DFT results

According to r2SCAN+rVV10, CsGdMnTe3 in Cmcm has a volume of 36.5 Å³/atom. At the r2SCAN+rVV10 shifted to the HSE06 gap level, C10H14DyN3O10 in #2 (remark: 4f levels left out) shows an onset of direct absorption at 1 per μm of 3.59 eV, a calculated onset above band gap of 0.09 eV, an onset of direct absorption at 10 per μm of 5.28 eV, a direct absorption at 589 nm of 0.00 per μm and an efficiency of an ideal solar cell 0.5 μm thick by direct absorption of 0.8 %. According to r²SCAN, DyZnGa in #194 has a permittivity at 633 nm (ε1) of -4.9 and a permittivity at 633 nm (ε2) of 13. According to r²SCAN, La3CoGa in C2/m has a unscreened plasma energy of free electrons of 2.27 eV, a least unscreened plasma energy over polarisations of 1.97 eV, a lowest plasmon of 11.98 eV, a plasmonic quality −ε1/ε2 at 633 nm of 0.04, a sunlight absorbed by an opaque piece of 40 % and a daylight through a 10 nm film of 20 %. According to r²SCAN, SrBe2F6 in #15 has an energy above hull of 55 meV/atom, a cohesive energy of 5.36 eV/atom and a density of 3.55 g/cm³. At the r²SCAN level, La2Ni3AgSi4 in P-4m2 shows a mean interband ε2 from 800 to 2500 nm of 27. At the HSE06 level, NiMn2Se4 in #227 shows a calculated gap of one spin of 1.59 eV. At the r²SCAN level, SrRu2GeAs in #107 shows a shear modulus of 59.4 GPa, a Young's modulus of 146 GPa, a Poisson ratio of 0.23, a density of 7.56 g/cm³, a hydrostatic bulk modulus of 82.1 GPa and a universal anisotropy index of 0.69. At the r2SCAN+rVV10 level, KCaBr3 in Pnma shows an electron density of states mass of 0.36 m_e, an effective density of conduction states at 300 K of 5.4e+18 per cm³, a distance to the next conduction band of 0.27 eV, a hole mass of 3.9 m_e, a hole density of states mass of 4.1 m_e and an effective density of valence states at 300 K of 2.1e+20 per cm³. At the r2SCAN shifted to the HSE06 gap with spin–orbit coupling level, Cs2CdI2Cl2 in I4/mmm shows a refractive index at long wavelengths of 1.84, an electronic permittivity of 3.40, a refractive index at 589 nm of 1.90, a birefringence at long wavelengths of 0.086, a birefringence at 589 nm of 0.112 and a Abbe number of 21. According to r²SCAN, Hf4Pd in #139 has a colour CIELAB (L*) of 80, a colour CIELAB (a*) of -3, a colour CIELAB (b*) of 12 and a colour CIELAB (C*) of 13. According to r²SCAN, Sc8PtZn2 in #12 has an electrons per atom (filled shells, Sc 3d) of 1.9, a band centre from the Fermi level (filled shells, Sc 3d) of -1.47 eV, an electrons per atom (filled shells, Pt 5d) of 8.9, a band centre from the Fermi level (filled shells, Pt 5d) of -4.22 eV, an electrons per atom (filled shells, Zn 3d) of 9.9 and a band centre from the Fermi level (filled shells, Zn 3d) of -7.41 eV. At the r²SCAN level, LaAu2Al3 in #191 shows a nearest neighbours (Au–Al) of 2.69 Å and a nearest neighbours (La–Au) of 3.26 Å. According to r2SCAN+rVV10, Rb5H4At in #12 has a volume of 32.4 Å³/atom. According to r2SCAN+rVV10, C19H14FN3O3 in P-1 has a hole mass (along [111]) of 11 m_e, a hole mass (at 18° from a) of 19 m_e and a hole mass (at 7° from [01−1]) of 38 m_e. According to r2SCAN+rVV10, Tl2AgAlCl6 in #164 has a mean Bader basin volume (Tl) of 32.9 Å³, a mean Bader basin volume (Ag) of 19.9 Å³, a mean Bader basin volume (Al) of 4.2 Å³ and a mean Bader basin volume (Cl) of 28.5 Å³. According to r²SCAN, ZrAg2Zn in #99 has a colour CIELAB (L*) of 80, a colour CIELAB (a*) of 2, a colour CIELAB (b*) of 10 and a colour CIELAB (C*) of 10. According to HSE06, Mn3V(PO4)6 in #146 has a calculated band gap of 0.19 eV. According to r²SCAN, Zr3PtAl3Ge2 in #189 has a unscreened plasma energy of free electrons of 2.80 eV, a least unscreened plasma energy over polarisations of 1.99 eV, a lowest plasmon of 17.38 eV, a sunlight absorbed by an opaque piece of 47 %, a daylight through a 10 nm film of 24 % and a width of hyperbolic range of 0.00 eV. At the r²SCAN level, Y2Ag7Al3 in #10 shows an interband ε2 (3 eV) of 9.4 and an interband ε2 (5 eV) of 6.0. At the r²SCAN level, Ce2Hf2O5S2 in #139 shows an electron density of states mass of 0.90 m_e, an effective density of conduction states at 300 K of 2.1e+19 per cm³, a distance to the next conduction band of its spin of 0.20 eV, a distance to the conduction bottom of the other spin of 0.17 eV, a hole mass of 4.4 m_e and a hole density of states mass of 2.9 m_e. At the r²SCAN level, CaGaAl in #62 (remark: metallic, and in good metals electrons carry most of the heat) shows a bulk over shear modulus of 1.49, a longitudinal sound speed of 5.52 km/s, a transverse sound speed of 3.29 km/s, a mean sound speed of 3.64 km/s, a Debye temperature of 390 K and a minimum lattice thermal conductivity of 0.87 W/(m K). At the r²SCAN level, Er4Rh7Ge6 in #229 shows a reflectance (450 nm) of 45 %, a reflectance (550 nm) of 57 %, a reflectance (633 nm) of 56 % and a reflectance (650 nm) of 55 %. According to r²SCAN, La2MgIn2 in #127 has a site moments (La) of 0.07 μB and a site moments (Mg) of 0.04 μB.